anti-CdI2-type Ti2O (P-3m1) / r²SCAN / surface energy of the most stable facet and termination: 1.82 J m⁻² / work function of the most stable termination of the lowest-energy surface: 3.50 eV
monoclinic Zr8C4O3 (No. 12) / r²SCAN / surface energy of the most stable facet and termination: 1.55 J m⁻² / work function of the most stable termination of the lowest-energy surface: 2.94 eV
orthorhombic Sc6Cd5Al (No. 65) / r²SCAN / surface energy of the most stable facet and termination: 1.23 J m⁻² / work function of the most stable termination of the lowest-energy surface: 4.00 eV
orthorhombic Sc2TiPt3 (No. 71) / r²SCAN+rVV10 / surface energy of the most stable facet and termination: 1.51 J m⁻² / work function of the most stable termination of the lowest-energy surface: 3.74 eV
tetragonal ScTiO (No. 129) / r²SCAN / surface energy of the most stable facet and termination: 1.15 J m⁻²
Mn2B3 (Cmcm) / r²SCAN / surface energy of the most stable facet and termination: 1.93 J m⁻² / work function of the most stable termination of the lowest-energy surface: 4.78 eV
rhombohedral Y2FeAl3 (No. 166) / r²SCAN / surface energy of the most stable facet and termination: 1.08 J m⁻² / work function of the most stable termination of the lowest-energy surface: 3.14 eV
monoclinic La2Ir2Sn (No. 15) / r²SCAN+rVV10 / surface energy of the most stable facet and termination: 0.89 J m⁻² / work function of the most stable termination of the lowest-energy surface: 2.51 eV
monoclinic GeNbTe6 (No. 12) / r²SCAN+rVV10 / surface energy of the most stable facet and termination: 0.19 J m⁻² / work function of the most stable termination of the lowest-energy surface: 4.41 eV
tetragonal ScNbSi (No. 129) / r²SCAN / surface energy of the most stable facet and termination: 1.17 J m⁻² / work function of the most stable termination of the lowest-energy surface: 2.71 eV
monoclinic Sc3ZrO6 (No. 11) / r²SCAN / surface energy of the most stable facet and termination: 1.28 J m⁻² / work function of the most stable termination of the lowest-energy surface: 3.21 eV
orthorhombic Sc3NiC4 (No. 71) / r²SCAN / surface energy of the most stable facet and termination: 1.57 J m⁻² / work function of the most stable termination of the lowest-energy surface: 3.38 eV